amorphous InGaZnO4, O vacancy (charge +1; the missing O was bonded to 1 In, 1 Ga and 2 Zn; nearest metals Zn at 1.6 Å, Ga at 1.9 Å, Zn at 2.3 Å, In at 3.0 Å and Ga at 3.2 Å) / LAK on r2SCAN geometries (remark: not checked against measurements; a learned potential made the glass; the structure isn't a minimum in HSE06; this form is never the stable one in HSE06) / standard deviation of the whole ESR pattern from In, Ga and H hyperfine splittings 47.0 mT / standard deviation of the whole ESR pattern from In, Ga and H hyperfine splittings (without the nucleus that adds most) 8.6 mT / participation ratio of the spin (as a share of a cell of about 170 atoms) 0.048